Computed values

HSE06@PBE predicts that a sheet of MgPbO2 (P4mm) (1 layer) (remark: doubtful) has an E_vac − E_VBM of 5.75 eV.
HSE06@PBE predicts that PbCaF4 (No. 11) has a theoretical max. energy gap near EF of 6.250 eV and a theoretical gap between the highest occupied and lowest unoccupied levels of 6.250 eV.